DFT results

Crystal  Space group  Case  Functional  Result
Ca2BiF  P21/c, monoclinic  -  PET-MAD-S 1.6+D3(BJ) (machine-learned potential)  enthalpy of formation -2.3 eV/atom
BaRh2Sb  R-3m  Ge substituting for Sb, 1 in 8  MACE-MPA-0 (machine-learned potential)  substitutional energy 0.2 eV